{"formula": "Sn₂S₃Te", "sg": "No. 156", "xc": "SCAN", "calculated VBM–CBM gap [eV]": 0.00}
{"formula": "Pb₄CdSeTe₄", "sg": "No. 44", "xc": "SevenNet-l3i5 (machine-learned potential)", "volume [Å^3/atom]": 34.0}
{"formula": "ZrHfI₄Cl₂", "sg": "No. 5", "case": "(001) biaxial strain, ε = -2%", "xc": "r2SCAN+D3(BJ)", "maximum first-shell Hf–neighbour separation r_max [Å]": 2.516, "out-of-plane strain normal to (001) [%]": 0.320}
{"formula": "LiNCO", "sg": "No. 148", "xc": "GGA-PBEsol", "electron effective mass [mₑ]": 2.65}